With r2SCAN+rVV10, we obtain for LiZnPS4 (space group I-4) a crystallographic density D_x of 2.63 g cm⁻³, a decomposition energy (negative if stable) of -2 meV per atom and an atomisation energy per atom of 3.52 eV/atom.